Task: estimate the r²SCAN+rVV10 result for the Cu_As defect (8-fold site) in NbAs2 in #12 (1/24 substitution).
Answer: substitutional energy 2.70 eV

Task: estimate the MACE-MPA-0 (machine-learned potential) result for the Ni_Cu defect in MgPtCuIn in #216 (1/8 substitution).
Answer: substitutional energy -0.12 eV

Task: estimate the SevenNet-0 (machine-learned potential) result for the Ge_Al defect in TaAl in #141 (1/18 substitution).
Answer: substitutional energy -0.16 eV

Q: What does HSE06 give for the Sn_In defect (site 2 of 3) in BiIn3Se6 in #11 (1/12 substitution) (remark: doubtful: it includes the strain energy of another functional's geometry)?
A: The substitutional energy is 1.02 eV.